Q: What does r2SCAN+rVV10 give for Rb3Sb2OCl10 (space group I4/mmm)?
A: The L* is 35, the a* value is -4, the color parameter b* is -3 and the CIE 1976 a,b chroma is 5.

Q: What does r2SCAN meta-GGA give for SrCa2Au3 (space group Cmmm)?
A: The L* is 69, the a* value is 20, the color parameter b* is 7 and the CIE 1976 a,b chroma is 22.

Task: estimate the r2SCAN meta-GGA result for Hf2Ni2Ga (space group P4/mbm).
Answer: L* 77, a* value 0.00, color parameter b* 1 and CIE 1976 a,b chroma 1

Q: What does r2SCAN meta-GGA give for CaLaRh4Ge4 (space group P4/mmm)?
A: The L* is 73, the a* value is 2, the color parameter b* is 2 and the CIE 1976 a,b chroma is 3.